Simulation summary

Calculations on MnSbSe₂I (space group C2/m, monoclinic) with r²SCAN+rVV10 yield a largest sphere-integrated spin magnetic moment of 4.42 Bohr magnetons. Calculations on TlNi2Se2 (space group I4/mmm) with DFT (r2SCAN) yield a largest sphere-integrated spin magnetic moment of 0.78 Bohr magnetons. Calculations on YCo₅P₃ (yttrium cobalt phosphide) (space group Pnma, orthorhombic) with DFT (r2SCAN) yield a largest sphere-integrated spin magnetic moment of 1.42 Bohr magnetons and a min E(other magnetic orders) − min E(altermagnetic orders) of -0.8 meV per magnetic atom. Calculations on Cs₃CoO₃ (cesium cobalt oxide) (space group Cmcm, orthorhombic) with r²SCAN+U+rVV10 yield a largest sphere-integrated spin magnetic moment of 2.65 Bohr magnetons. Calculations on Ba3Ti2MoO9 (space group C2/m) with r²SCAN+U yield a largest sphere-integrated spin magnetic moment of 1.04 Bohr magnetons. With DFT (r2SCAN), we obtain for CrRh2Se4 (space group C2/m) a largest sphere-integrated spin magnetic moment of 3.29 Bohr magnetons. Calculations on Ti6VGa5 (space group P2/m) with DFT (r2SCAN) yield a largest sphere-integrated spin magnetic moment of 1.78 Bohr magnetons. Calculations on In₂CrCl₂F₂ (space group P1̄, triclinic) with r²SCAN+U+rVV10 yield a largest sphere-integrated spin magnetic moment of 3.06 Bohr magnetons. Calculations on MoFeSi (space group Pnma) with DFT (r2SCAN) yield a largest sphere-integrated spin magnetic moment of 2.43 Bohr magnetons and a min E(other magnetic orders) − min E(altermagnetic orders) of -3.0 meV per magnetic atom. Calculations on Sc₄Mn₂Zn₃C₃ (scandium manganese zinc carbide) (space group C2/c, monoclinic) with DFT (r2SCAN) yield a largest sphere-integrated spin magnetic moment of 2.60 Bohr magnetons and a min E(other magnetic orders) − min E(altermagnetic orders) of -265 meV per magnetic atom. With r²SCAN+rVV10, we obtain for RaMn₂Sb₂ (radium manganese antimonide) (space group I4/mmm, tetragonal) a largest sphere-integrated spin magnetic moment of 4.15 Bohr magnetons. With DFT (r2SCAN), we obtain for Cr2Fe (space group P-1) a largest sphere-integrated spin magnetic moment of 2.91 Bohr magnetons.